Calculated properties

Compound & Case & Functional & Shortest I–Si bond length between adsorbate and surface [Å] \\
\hline
I* on Si-terminated NbSi$_2$(10$\bar{1}$2) pre-covered with 5.2 I nm⁻² & 1.53 nm² cell & rev-vdW-DF2 & 2.55 \\